- beta-silicon nitride, complex of a Si monovacancy and P replacing Si (V_{Si}–P_{Si}), charge -3, atom: N with 1 P at 1.50 Å and 1 Si at 1.64 Å, 1.5 Å from the defect: r²SCAN Bader charge of N (ground state) -2.14 e, change in the Bader charge of N (from the perfect crystal) 0.17 e